When the (001) facet of BaYAuTeSe₂ [No. 63] (top layer a half-occupied layer of BaAuTe, then Se, from the bulk band edges) is calculated with r2SCAN+rVV10, the electron affinity is 3.76 eV. When the (110) facet of AgAlSeS [No. 9] (top layer Se, then Al, from the bulk band edges) is calculated with r2SCAN meta-GGA, the electron affinity is 4.08 eV. We ran HSE06 hybrid DFT on the (001) facet of C₁₂H₂₄MgO₂ [No. 2] (top layer H₂C, then 3 H, from the bulk band edges) and found that its electron affinity is -0.28 eV. We ran HSE06 hybrid DFT on the (110) facet of Sr-hardystonite (Sr₂ZnSi₂O₇) (top layer Sr, then 2 O, from the bulk band edges) and found that its electron affinity is 0.28 eV. When the (100) surface of BaZnP2O7 [P-1] (ending in O over O and BaZnO, from the bulk band edges) is calculated with HSE06 hybrid DFT, the electron affinity is 1.61 eV. We ran r2SCAN meta-GGA on the (101) surface of RbCuO [I4/mmm] (ending in half a plane of Rb over O, from the bulk band edges) and found that its electron affinity is 0.40 eV. We ran r2SCAN meta-GGA on the (100) facet of Ag₂GeSeS₂ [No. 36] (top layer Ag, then S, from the bulk band edges) and found that its electron affinity is 4.81 eV. We ran HSE06 hybrid DFT on the (10-1) surface of Sr2VO(AsO4)2 [Cc] (ending in O over O and O, from the bulk band edges) and found that its electron affinity is 3.73 eV. When the (0001) facet of AgCSO₃F₃ [No. 148] (top layer 3 F, then C, from the bulk band edges) is calculated with HSE06 hybrid DFT, the electron affinity is 3.15 eV. When the (20-1) facet of Cu₂CdGeTeSe₃ [No. 8] (top layer Te, then 2 Cu, from the bulk band edges) is calculated with r2SCAN+rVV10, the electron affinity is 5.26 eV. When the (001) facet of CuInGeSe₄ [No. 82] (top layer a half-occupied layer of Ge, then 2 Se, from the bulk band edges) is calculated with r2SCAN+rVV10, the electron affinity is 4.37 eV. When the (101) surface of NaMgAs [P4/nmm] (ending in Na over Mg, from the bulk band edges) is calculated with HSE06 hybrid DFT, the electron affinity is 1.95 eV. When the (011) surface of K3NbS4 [Pnma] (ending in S over KS, from the bulk band edges) is calculated with r2SCAN+rVV10, the electron affinity is 2.92 eV. When the (10-11) facet of NaInO₂ [No. 166] (top layer a half-occupied layer of Na, then O, from the bulk band edges) is calculated with r2SCAN meta-GGA, the electron affinity is 2.55 eV. When the (-111) facet of AuP₁₀ [No. 2] (top layer Au₂P, then 2 P, from the bulk band edges) is calculated with r2SCAN+rVV10, the electron affinity is 3.86 eV. We ran r2SCAN meta-GGA on the (11-20) facet of BaPtO₃ [No. 186] (top layer O, then BaPtO, from the bulk band edges) and found that its electron affinity is 2.84 eV. When the (101) facet of LiCa₂InGe₂ [No. 62] (top layer Li, then LiGe, from the bulk band edges) is calculated with HSE06 hybrid DFT, the electron affinity is 2.57 eV. We ran r2SCAN meta-GGA on the (10-2) facet of Sn(SeO₃)₂ [No. 14] (top layer O, then O and O, from the bulk band edges) and found that its electron affinity is 4.92 eV. We ran HSE06 hybrid DFT on the (001) facet of TeOF₂ [No. 4] (top layer F, then Te, from the bulk band edges) and found that its electron affinity is 2.89 eV. We ran r2SCAN meta-GGA on the (0001) surface of Sc6IrO12 [R-3] (ending in 3 O over 3 O and 3 Sc, from the bulk band edges) and found that its electron affinity is 5.53 eV. When the (010) facet of Bi₂CoO₃(SO₄) [No. 57] (top layer BiO, then 2 O, from the bulk band edges) is calculated with HSE06 hybrid DFT, the electron affinity is 1.88 eV. We ran HSE06 hybrid DFT on the (011) facet of C₄H₁₄CdCl₄N₂ [No. 14] (top layer HCl, then H, from the bulk band edges) and found that its electron affinity is 2.24 eV. We ran r2SCAN meta-GGA on the (100) facet of YCrO₄F [No. 12] (top layer O, then F and Cr, from the bulk band edges) and found that its electron affinity is 6.89 eV. We ran HSE06 hybrid DFT on the (001) facet of Bi₂Si₂O₇ [No. 12] (top layer a half-occupied layer of Bi, then 3 O, from the bulk band edges) and found that its electron affinity is 0.96 eV. When the (110) surface of YAgZrS4 [Imma] (ending in half a plane of Ag over S, from the bulk band edges) is calculated with HSE06 hybrid DFT, the electron affinity is 4.41 eV. We ran HSE06 hybrid DFT on the (11-1) facet of Cu₂ZnSiSe₃S [No. 8] (top layer a half-occupied layer of Zn, then Se, from the bulk band edges) and found that its electron affinity is 3.64 eV. We ran r2SCAN meta-GGA on the (001) surface of β-ZnP2 [P21/c] (ending in P over P and ZnP, from the bulk band edges) and found that its electron affinity is 4.27 eV. We ran r2SCAN+rVV10 on the (001) facet of C₆H₄Cl₂CuN₂S [No. 11] (top layer 2 H, then a half-occupied layer of C and C₂H₂, from the bulk band edges) and found that its electron affinity is 4.04 eV. We ran HSE06 hybrid DFT on the (100) surface of Cd4BeS5 [I-4] (ending in Cd over S, from the bulk band edges) and found that its electron affinity is 4.10 eV. We ran r2SCAN+U on the (10-1) facet of CrV₃O₉ [No. 15] (top layer O, then O, from the bulk band edges) and found that its electron affinity is 6.94 eV. We ran HSE06 hybrid DFT on the (101) facet of Ba₄Zr₃TiO₁₂ [No. 123] (top layer a half-occupied layer of BaO, then ZrO₂, BaO and TiO₂, from the bulk band edges) and found that its electron affinity is 2.26 eV. We ran HSE06 hybrid DFT on the (110) facet of AgMg₂GaTe₄ [No. 121] (top layer Te, then 2 Mg, from the bulk band edges) and found that its electron affinity is 3.76 eV.